Calculated properties

When the 30° Shockley partial in cubic CdTe (cadmium telluride) (space group F-43m, No. 216) (Burgers vector 1/6⟨112⟩, line along ⟨110⟩, glide plane (111), core structure: shuffle set, without the glide set's core column, dipole array with cores 21 Å apart) is calculated with HSE06 on r2SCAN geometries (remark: the same calculation in r2SCAN missed its lab check; the cell has little or no gap, so it may not be converged), the E_core − E_core(lowest structure in r2SCAN), Cd/Te core average is 0.247 eV/Å.
When the threading edge (a-type) dislocation in hexagonal AlN (aluminum nitride) (space group P6_3mc, No. 186) (Burgers vector 1/3⟨11-20⟩, line along [0001], glide plane (1-100), core structure: 4 ring, dipole array with cores 18 Å apart) is calculated with r2SCAN (remark: this method missed its lab check; depends a little on where the elastic correction puts the line; microscopy shows another core structure; its two lowest structures tie in other cells; the structures' cores lie at unlike spacings), the excess core energy per unit length over the most stable r2SCAN core structure is 0.042 eV/Å.
When the Frank partial of vacancy type in cubic BAs (boron arsenide) (space group F-43m, No. 216) (Burgers vector 1/3⟨111⟩, line along ⟨110⟩, fault plane (111), core structure: 5/7 ring, with every atom fourfold, dipole array with cores 14 Å apart) is calculated with dielectric-dependent r2SCAN hybrid on r2SCAN geometries (remark: the same calculation in r2SCAN missed its lab check; the cell has little or no gap, so it may not be converged; an electronic state is unsure; the structures' cores lie at unlike spacings), the E_core − E_core(lowest structure in r2SCAN), As/B core average is 0.398 eV/Å.
We ran dielectric-dependent r2SCAN hybrid on r2SCAN geometries on the perfect screw dislocation in cubic AlP (aluminium phosphide) (space group F-43m, No. 216) (Burgers vector 1/2⟨110⟩, line along ⟨110⟩, core structure: glide set, reconstructed with a double period, dipole array with cores 19 Å apart) (remark: the same calculation in r2SCAN missed its lab check) and found that its excess core energy per unit length over the most stable r2SCAN core structure is 0.042 eV/Å.
When the perfect screw dislocation in cubic Ge (germanium) (space group Fd-3m, No. 227) (Burgers vector 1/2⟨110⟩, line along ⟨110⟩, core structure: glide set, reconstructed with a double period, dipole array with cores 20 Å apart) is calculated with r2SCAN (remark: this method missed its lab check; the lowest core is split in two, so its energy depends on the cell), the excess core energy per unit length over the most stable r2SCAN core structure is 0.057 eV/Å.
When the 30° Shockley partial in BP (space group F-43m) (Burgers vector 1/6⟨112⟩, line along ⟨110⟩, glide plane (111), core structure: shuffle set, without the glide set's core column, dipole array with cores 15 Å apart) is calculated with HSE06 on r2SCAN geometries (remark: the same calculation in r2SCAN missed its lab check; the structures' cores lie at unlike spacings), the E_core − E_core(lowest structure in r2SCAN), B/P core average is 0.771 eV/Å.
We ran dielectric-dependent r2SCAN hybrid on r2SCAN geometries on the perfect screw dislocation in AlSb (space group F-43m) (Burgers vector 1/2⟨110⟩, line along ⟨110⟩, core structure: shuffle set, in the middle of a six-membered ring, dipole array with cores 21 Å apart) (remark: the same calculation in r2SCAN missed its lab check; the lowest core is split in two, so its energy depends on the cell) and found that its excess core energy per unit length over the most stable r2SCAN core structure is 0.064 eV/Å.
We ran dielectric-dependent r2SCAN hybrid on r2SCAN geometries on the 30° Shockley partial in cubic SiC (silicon carbide) (space group F-43m, No. 216) (Burgers vector 1/6⟨112⟩, line along ⟨110⟩, glide plane (111), core structure: shuffle set, without the glide set's core column, dipole array with cores 14 Å apart) (remark: the same calculation in r2SCAN missed its lab check; the cell has little or no gap, so it may not be converged; the structures' cores lie at unlike spacings) and found that its E_core − E_core(lowest structure in r2SCAN), C/Si core average is 0.892 eV/Å.
When the perfect screw dislocation in cubic ZnTe (zinc telluride) (space group F-43m, No. 216) (Burgers vector 1/2⟨110⟩, line along ⟨110⟩, core structure: shuffle set, in the middle of a six-membered ring, dipole array with cores 21 Å apart) is calculated with HSE06 on r2SCAN geometries (remark: the same calculation in r2SCAN missed its lab check), the excess core energy per unit length over the most stable r2SCAN core structure is 0.011 eV/Å.
When the perfect basal screw dislocation in GaN (space group P63mc) (Burgers vector 1/3⟨11-20⟩, line along ⟨11-20⟩, core structure: glide set, reconstructed with a double period, dipole array with cores 16 Å apart) is calculated with r2SCAN (remark: this method missed its lab check), the excess core energy per unit length over the most stable r2SCAN core structure is 0.229 eV/Å.
When the 90° Shockley partial in cubic GaSb (gallium antimonide) (space group F-43m, No. 216) (Burgers vector 1/6⟨112⟩, line along ⟨110⟩, glide plane (111), core structure: glide set, with the single-period reconstruction, dipole array with cores 21 Å apart) is calculated with HSE06 on r2SCAN geometries (remark: the same calculation in r2SCAN missed its lab check; the cell has little or no gap, so it may not be converged; an electronic state is unsure), the E_core − E_core(lowest structure in r2SCAN), Ga/Sb core average is 0.043 eV/Å.
We ran dielectric-dependent r2SCAN hybrid on r2SCAN geometries on the basal 90° Shockley partial in hexagonal ZnO (zinc(II) oxide) (space group P6_3mc, No. 186) (Burgers vector 1/3⟨1-100⟩, line along ⟨11-20⟩, glide plane (0001), core structure: glide set, unreconstructed, dipole array with cores 15 Å apart) (remark: the same calculation in r2SCAN missed its lab check; the cell has little or no gap, so it may not be converged; an electronic state is unsure) and found that its E_core − E_core(lowest structure in r2SCAN), O/Zn core average is 0.024 eV/Å.
We ran r2SCAN on the Frank partial of vacancy type in C (space group Fd-3m) (Burgers vector 1/3⟨111⟩, line along ⟨110⟩, fault plane (111), core structure: 5/7 ring, with every atom fourfold, dipole array with cores 11 Å apart) (remark: this method missed its lab check; the structures' cores lie at unlike spacings) and found that its excess core energy per unit length over the most stable r2SCAN core structure is 0.264 eV/Å.
We ran r2SCAN on the perfect screw dislocation in cubic ZnSe (zinc(II) selenide) (space group F-43m, No. 216) (Burgers vector 1/2⟨110⟩, line along ⟨110⟩, core structure: shuffle set, in the middle of a six-membered ring, dipole array with cores 20 Å apart) (remark: this method missed its lab check) and found that its excess core energy per unit length over the most stable r2SCAN core structure is 0.001 eV/Å.
When the perfect screw dislocation in GaP (space group F-43m) (Burgers vector 1/2⟨110⟩, line along ⟨110⟩, core structure: shuffle set, in the middle of a six-membered ring, dipole array with cores 19 Å apart) is calculated with r2SCAN (remark: this method missed its lab check; the lowest core is split in two, so its energy depends on the cell), the excess core energy per unit length over the most stable r2SCAN core structure is 0.062 eV/Å.
We ran HSE06 on r2SCAN geometries on the perfect screw dislocation in cubic AlAs (aluminum arsenide) (space group F-43m, No. 216) (Burgers vector 1/2⟨110⟩, line along ⟨110⟩, core structure: glide set, reconstructed with a double period, dipole array with cores 20 Å apart) (remark: the same calculation in r2SCAN missed its lab check) and found that its excess core energy per unit length over the most stable r2SCAN core structure is 0.026 eV/Å.